DFT results

[r2SCAN] VCrPd (space group P4/nmm, No. 129): wavelength (dip in reflectance) = 490 nm, reflectance (dip in reflectance) = 53 %